DFT results

Crystal & Space group & Theory & Result \\
\hline
YCo2B6 & Immm & DFT-r2SCAN & distance between nearest boron atoms 1.70 Å; d_NN(Co–B) 2.02 Å; d_NN(Y–B) 2.69 Å \\
AlGaCo2 & P4/mmm, no. 123 & DFT-r2SCAN & d_NN(Co–Al) 2.47 Å; d_NN(Co–Ga) 2.47 Å \\